formula, space group, case, method, result
Ge2SbAuTe5, P3m1, (0001) in-plane biaxial strain of -2%, DFT (PBE), density of electronic states g(E) within roughly 0.2 eV on either side of the Fermi level 0.623 states/eV per atom; E_strain 4.230 meV/atom; direction-averaged in-plane stress σ_ip (positive for tension) -1.208 GPa
Cr2In, I4/mmm, -, DFT (PBEsol), Debye temperature from elastic constants 443.0 K
CuAu-ordered InGaP2, P-4m2, -, DFT (PBEsol), formation energy per atom -0.27 eV per atom
BiSbSe3, -, sheet, DFT-LDA, average in-plane Young's modulus of the sheet 70.78 N/m
Zn4Se3Te, Cm, -, DFT (PBE), lowest ω_opt(Γ) (< 0 if imaginary) 47.96 cm⁻¹
Ta2O3Se, P3m1, -, DFT-LDA, formation energy per atom -2.08 eV per atom
HgZn5Se6, Pm, (001) in-plane biaxial strain of +2%, DFT (PBEsol), calculated minimum vertical band gap 0.569 eV
Hf3ZrC3O, Pmmm, -, r2SCAN meta-GGA, density of electronic states g(E) within roughly 0.2 eV on either side of the Fermi level 0.183 states/eV per atom